Calculated properties

When Ga2SbS4 (space group I4/m) is calculated with DFT-r2SCAN, the V/N is 23.9 A^3/atom.